formula  symmetry  system  functional  remark  result
Li2TiTeO6  R3  Ta substituting for Ti, 1 in 4  r²SCAN  -  lattice constant a 5.077 Å; lattice constant c 13.49 Å; mean distance from the doped site to its 6 nearest neighbours 1.978 Å; change in volume per atom 1.974 %
RbTlIn2I4  P2/m  Cd substituting for Tl, 1 in 4  r2SCAN+SOC  doubtful: it includes the strain energy of another functional's geometry  substitution energy 1.4 eV
fcc Ni  -  substitutional W impurity, substitution level 1/27  r²SCAN  doubtful: it includes the strain energy of another functional's geometry  substitution energy 0.3 eV
SnC₅Si₂  I4̄  -  LDA  -  volume 10 Å³ per atom
TiCoSi4  R-3m  (11-20) surface, 3.6 Å film  SevenNet-l3i5 (machine-learned potential)  -  surface energy 1.6 J/m²
A15 Mo₃Al  Pm3̄n  Bi on the Mo site, x_Bi = 16.7%  HSE06  -  density of states within about 0.4 eV of the Fermi level 0.553 states/eV per atom
ZnCr₂GeO₆  R3  Ga on the Ge site, substitution level 1/4  HSE06  -  calculated widest gap near the Fermi level 3.610 eV; calculated gap between filled and empty levels 0.000 eV; net spin moment of the cell 23 μB; largest spin moment on one atom 2.886 μB
Co₃Si  P6₃/mmc  Pb on the Co site, substitution level 1/18  r2SCAN+rVV10  -  substitution energy 3.8 eV
rocksalt RuH(110)  -  5.6 Å thin film  r2SCAN+SOC  doubtful: it includes the strain energy of another functional's geometry  surface energy 2.3 J/m²
InAl₃AsSb₃(010)  Cm  8.7 Å thin film  r²SCAN  -  calculated smallest direct gap 1.492 eV
Zr₃C₂S  P6₃/mmc  neutral vacancy on the C sublattice, relative to the pure elements, supercell of 48 atoms  r²SCAN  -  defect formation energy 2.7 eV
Mg₂CdY₃PtCu₂  Amm2  -  PBEsol  -  reflectance at 589 nm 63.33 %; refractive index at 589 nm 1.990; extinction coefficient at 589 nm 3.573; refractive index at 193 nm 1.015; extinction coefficient at 193 nm 1.846